Computed values

Boltzmann equation in r2SCAN, with Ti's mass set to 91.2 run on Hf7TiO16 (P-1), temperature: 300, mass of: Ti, mass: 91.2 finished: average frequency-normalised phonon broadening at 300 K from Boltzmann transport in r2SCAN with a modified mass for one element = 1.80 %, 4-phonon to total scattering rate ratio τ_4ph⁻¹/τ_tot⁻¹ for heat-carrying modes with one element's mass rescaled (phonon BTE, r2SCAN, 300 K) = 5.5 %, phonon mean free path at 50% cumulative lattice thermal conductivity at 300 K (BTE, r2SCAN, one element's mass changed) = 37.7 nm
Boltzmann equation in r2SCAN, with Sr's mass set to 137.3 run on SrMn2P2 (I4/mmm), temperature: 300, mass of: Sr, mass: 137.3 finished: average frequency-normalised phonon broadening at 300 K from Boltzmann transport in r2SCAN with a modified mass for one element = 1.23 %, wave-like tunneling fraction of the lattice thermal conductivity at 300 K from the Boltzmann transport equation in r2SCAN with the mass of one element altered = 1.61 %, 4-phonon to total scattering rate ratio τ_4ph⁻¹/τ_tot⁻¹ for heat-carrying modes with one element's mass rescaled (phonon BTE, r2SCAN, 300 K) = 14.0 %, phonon mean free path at 50% cumulative lattice thermal conductivity at 300 K (BTE, r2SCAN, one element's mass changed) = 11.7 nm
Boltzmann equation in r2SCAN+rVV10, with Hg's mass set to 65.4 run on CuHg2GaSe4 (I-42m), temperature: 300, mass of: Hg, mass: 65.4 finished: average frequency-normalised phonon broadening at 300 K from Boltzmann transport in r2SCAN with a modified mass for one element = 6.40 %, wave-like tunneling fraction of the lattice thermal conductivity at 300 K from the Boltzmann transport equation in r2SCAN with the mass of one element altered = 13.00 %, 4-phonon to total scattering rate ratio τ_4ph⁻¹/τ_tot⁻¹ for heat-carrying modes with one element's mass rescaled (phonon BTE, r2SCAN, 300 K) = 32.0 %, phonon mean free path at 50% cumulative lattice thermal conductivity at 300 K (BTE, r2SCAN, one element's mass changed) = 8.7 nm
Boltzmann equation in r2SCAN+rVV10, with Sb's mass set to 74.9 run on ZnInSbSe (R3m), temperature: 300, mass of: Sb, mass: 74.9 finished: average frequency-normalised phonon broadening at 300 K from Boltzmann transport in r2SCAN with a modified mass for one element = 3.86 %, wave-like tunneling fraction of the lattice thermal conductivity at 300 K from the Boltzmann transport equation in r2SCAN with the mass of one element altered = 2.45 %, 4-phonon to total scattering rate ratio τ_4ph⁻¹/τ_tot⁻¹ for heat-carrying modes with one element's mass rescaled (phonon BTE, r2SCAN, 300 K) = 23.8 %, phonon mean free path at 50% cumulative lattice thermal conductivity at 300 K (BTE, r2SCAN, one element's mass changed) = 37.1 nm
Boltzmann equation in r2SCAN, with Gd's mass set to 40.1 run on Ca4GdSe5 (I4/m), temperature: 300, mass of: Gd, mass: 40.1 finished: average frequency-normalised phonon broadening at 300 K from Boltzmann transport in r2SCAN with a modified mass for one element = 0.63 %, wave-like tunneling fraction of the lattice thermal conductivity at 300 K from the Boltzmann transport equation in r2SCAN with the mass of one element altered = 1.59 %, 4-phonon to total scattering rate ratio τ_4ph⁻¹/τ_tot⁻¹ for heat-carrying modes with one element's mass rescaled (phonon BTE, r2SCAN, 300 K) = 10.6 %, phonon mean free path at 50% cumulative lattice thermal conductivity at 300 K (BTE, r2SCAN, one element's mass changed) = 43.5 nm
Boltzmann equation in r2SCAN, with N's mass set to 35 run on Nb3N2 (R-3c), temperature: 300, mass of: N, mass: 35.0 finished: average frequency-normalised phonon broadening at 300 K from Boltzmann transport in r2SCAN with a modified mass for one element = 0.32 %, wave-like tunneling fraction of the lattice thermal conductivity at 300 K from the Boltzmann transport equation in r2SCAN with the mass of one element altered = 0.50 %, 4-phonon to total scattering rate ratio τ_4ph⁻¹/τ_tot⁻¹ for heat-carrying modes with one element's mass rescaled (phonon BTE, r2SCAN, 300 K) = 2.1 %, phonon mean free path at 50% cumulative lattice thermal conductivity at 300 K (BTE, r2SCAN, one element's mass changed) = 93.2 nm
Boltzmann equation in r2SCAN, with S's mass set to 79 run on CuMnGaS3 (Cm), temperature: 300, mass of: S, mass: 79.0 finished: average frequency-normalised phonon broadening at 300 K from Boltzmann transport in r2SCAN with a modified mass for one element = 2.01 %, wave-like tunneling fraction of the lattice thermal conductivity at 300 K from the Boltzmann transport equation in r2SCAN with the mass of one element altered = 1.58 %, 4-phonon to total scattering rate ratio τ_4ph⁻¹/τ_tot⁻¹ for heat-carrying modes with one element's mass rescaled (phonon BTE, r2SCAN, 300 K) = 13.3 %, phonon mean free path at 50% cumulative lattice thermal conductivity at 300 K (BTE, r2SCAN, one element's mass changed) = 117.7 nm
Boltzmann equation in r2SCAN+rVV10, with Ag's mass set to 63.5 run on Y5AgTe4 (I4/m), temperature: 300, mass of: Ag, mass: 63.5 finished: average frequency-normalised phonon broadening at 300 K from Boltzmann transport in r2SCAN with a modified mass for one element = 0.95 %, wave-like tunneling fraction of the lattice thermal conductivity at 300 K from the Boltzmann transport equation in r2SCAN with the mass of one element altered = 2.69 %, 4-phonon to total scattering rate ratio τ_4ph⁻¹/τ_tot⁻¹ for heat-carrying modes with one element's mass rescaled (phonon BTE, r2SCAN, 300 K) = 13.4 %, phonon mean free path at 50% cumulative lattice thermal conductivity at 300 K (BTE, r2SCAN, one element's mass changed) = 30.9 nm